Crystal; Space group; Functional; Reuss bulk modulus at 300 K by a learned potential [GPa]
AuNa2Sb; Cmcm, No. 63; PET-OMAD, Reuss's bound at 300 K (on a structure that the potential relaxed and DFT didn't); 25